{"compound": "Nb3V2C2N3", "space_group": "P3m1", "system": "neutral Nb-site vacancy (site 3 of 3), 40-atom host supercell, chemical potentials taken from the elemental phases", "method": "r²SCAN+SOC", "remark": "doubtful: it includes the strain energy of another functional's geometry", "E_f [eV]": 3.81}
{"compound": "Pd2CuSn", "space_group": "P4/mmm", "system": "neutral Pd vacancy (next to 4 Cu, 4 Pd and 4 Sn), 32-atom cell, from the pure elements", "method": "MS0", "remark": "doubtful: it includes the strain energy of another functional's geometry", "E_f [eV]": 1.40}
{"compound": "MgIn4Ga4", "space_group": "I4/mmm", "system": "neutral interstitial He atom, 27-atom host supercell, chemical potentials taken from the elemental phases", "method": "r2SCAN", "E_f [eV]": 2.44}
{"compound": "CdZn7O8", "space_group": "Pmm2", "system": "neutral O vacancy (site 2 of 5), 32-atom cell, from the pure elements", "method": "LDA", "remark": "doubtful: it includes the strain energy of another functional's geometry", "E_f [eV]": 4.38}